Ti3Pt3Ge2Si [Imm2] was studied in r2SCAN meta-GGA, where its reciprocal of the direction-averaged inverse hole effective mass equals 0.642 m₀.

LiLuO2 [I4_1/amd] (under biaxial strain of -0.75% in the (110) plane) was studied in AM05, where its reciprocal of the direction-averaged inverse hole effective mass equals 0.856 m₀, its strain energy Es equals 0.867 meV/atom and its average in-plane stress (tensile positive) equals -1.556 GPa.

C8H7NSe2 [P2_1] was studied in rVV10 (remark: doubtful), where its reciprocal of the direction-averaged inverse hole effective mass equals 4.158 m₀.

Gd2CN2O2 [P-3m1] (under biaxial strain of +0.75% in the (0001) plane) was studied in HSE06 hybrid DFT, where its reciprocal of the direction-averaged inverse hole effective mass equals 2.991 m₀ and its largest atomic spin magnetic moment equals 6.928 μB.

Within GLLB-SC, monoclinic Y2O3 [C2/m] (remark: doubtful) is found to have a reciprocal of the direction-averaged inverse hole effective mass of 1.772 m₀.

Within r2SCAN+D3(BJ), CI3F [Pnma] (under 6 GPa pressure) is found to have a reciprocal of the direction-averaged inverse hole effective mass of 0.748 m₀.

Within TASK, InAl7As8 [Pmm2] (remark: doubtful) is found to have a reciprocal of the direction-averaged inverse hole effective mass of 0.327 m₀.

Within SCAN, Al4B3As7 [Imm2] is found to have a reciprocal of the direction-averaged inverse hole effective mass of 0.228 m₀.

Within DFT-LDA, SbNO [I2_12_12_1] (under uniaxial strain of -1.5% in the [001] direction) is found to have a reciprocal of the direction-averaged inverse hole effective mass of 1.978 m₀, a strain energy Es of 0.140 meV/atom and a uniaxial stress (tension positive) of -0.157 GPa.

Within HLE16, C2N2Te [Cmce] (under 1.5 GPa pressure) is found to have a reciprocal of the direction-averaged inverse hole effective mass of 1.521 m₀.

Within HSE06+D3(BJ), C4H4AlI3N2 [P-1] (on the lattice of C4H4GaI3N2) (remark: doubtful) is found to have a reciprocal of the direction-averaged inverse hole effective mass of 2.072 m₀.

Within r2SCAN meta-GGA, SrAu2SnSe4 [I222] is found to have a reciprocal of the direction-averaged inverse hole effective mass of 0.701 m₀.

Within TASK, InAs7O12 [P1] (remark: doubtful) is found to have a reciprocal of the direction-averaged inverse hole effective mass of 2.667 m₀.

PbSnS3 [Cmcm] was studied in r2SCAN+SOC, where its reciprocal of the direction-averaged inverse hole effective mass equals 0.606 m₀.

GaAlSe2 [P-6m2] (-1% biaxial strain in the (0001) plane) was studied in r2SCAN+D3(BJ), where its reciprocal of the direction-averaged inverse hole effective mass equals 0.416 m₀, its median photon energy of the optical transitions equals 5.489 eV, its strain energy Es equals 2.084 meV/atom and its average in-plane stress (tensile positive) equals -1.306 GPa.

Cs2PtSb2 [Cmcm] was studied in TASK (remark: doubtful), where its reciprocal of the direction-averaged inverse hole effective mass equals 1.623 m₀.